* C interstitial at the Σ5 (210)[001] symmetric tilt GB of L12 Al3Sc, solute coverage 0.89 atoms/nm²: PBEsol + Landauer transport (remark: the same calculation in r2SCAN missed its lab check on pure metals' clean boundaries) increase in resistance-area product over the clean boundary 0.28 fΩ m², area-normalized resistance 1.76 fΩ m², average reflection probability R 50.5 %, Landauer conductance per unit area 0.2865 ×10¹⁵ S/m²
* C-decorated Σ7(321)/[-111] STGB in fcc-Cu, interstitial segregant, 4.18 atoms/nm² of boundary: r²SCAN + Landauer transport (remark: this method missed its lab check on pure metals' clean boundaries; may not be converged) increase in resistance-area product over the clean boundary 0.386 fΩ m², area-normalized resistance 0.543 fΩ m², average reflection probability R 38.3 %, Landauer conductance per unit area 0.7053 ×10¹⁵ S/m²